Simulation summary

formula; symmetry; functional; remark; formation energy [eV atom⁻¹]
monoclinic Al2InP2Sb; Cm; GGA-PBEsol; -; -0.25
trigonal Cd3MgSeTe3; P3m1; PET-MAD-S 1.6 (machine-learned potential); -; -0.74
hexagonal Cu3Pd2Ba; P6/mmm; LDA; -; -0.22
BaScAgS2Te; Cmcm; SevenNet-0 (machine-learned potential); -; -1.35
PdInSb; Fmmm; LDA; doubtful: it includes the strain energy of another functional's geometry; -0.33
TaTi5Rh2; P-4m2; GGA-PBEsol; -; -0.42
orthorhombic CoMo2B2; Immm; MACE-MPA-0 (machine-learned potential); -; -0.51
tetragonal CuRu2Hf3; P4/mmm; r2SCAN+rVV10; -; -0.60